{"formula": "Ru(0001) surface with a 1/4 ML p(2×2) oxygen adlayer in hcp hollow sites", "case": "C atom (in C2H6N; bonded to 3 H and N; C-N 1.46 Å) of the adsorbed product of the step Hf(NMe2)4 → Hf(NMe2)3* + NMe2*, surface coverage 0.99 nm⁻²", "xc": "RPBE ΔSCF on r2SCAN+rVV10 geometries", "remark": "its lab check passed, but had no case like this; the product may have lower forms", "binding energy Eb of the carbon 1s level with respect to the Fermi energy after calibration to one experimental line [eV]": 285.29}